Within r²SCAN+rVV10, a freestanding (-101)-oriented monoclinic ZrO2 (P21/c) thin film with a thickness of 8 cation layers (zero adsorbate coverage) (remark: not checked against measurements) is found to have a surface stress fxx (x along the 5.23 Å cell edge, tensile > 0) of -3.57 N/m, a transverse surface stress (90° to the 5.23 Å cell axis, tensile > 0) of 1.62 N/m and an absolute shear surface stress along the 5.23 Å lattice vector of 0.02 N/m.